First-principles data

* ordered Sn<sub>0.2</sub>Si<sub>0.8</sub>C in R3m, under biaxial strain of +4.5% in the (0001) plane: GFN1-xTB (tight binding) calculated electronic band gap 2.19 eV